DFT results

Compound	Symmetry	Theory	Cell volume per atom [Å3/atom]
BAlSb₂	P3m1	PET-MAD-S 1.6 (machine-learned potential)	23.5